Calculated properties

thermal ALD cycle [CuI]3/purge/NH₃/purge for Cu growth on Cu(111), doses: 10 Pa for 2 s then 100 Pa for 10 s, with 5 s purges
functional: a mean-field microkinetic model on RPBE//rev-vdW-DF2 (worse than guessing on published processes)
remark: this model missed its lab check; growth may be false or begin too cold, as the functionals may put it too far downhill; unlimited, CVD-like growth from an endless supply of gas
net Cu GPC at 300 °C: 0.20 atoms/nm²
net Cu GPC at 400 °C: 8.1 atoms/nm²